Simulation summary

When SnO2 in I41/amd (on the lattice of TiO2) is calculated with AM05, the calculated smallest direct gap is 3.681 eV. As measured, unstrained SnO2 (rutile, P42/mnm) has a band gap of 3.7 eV.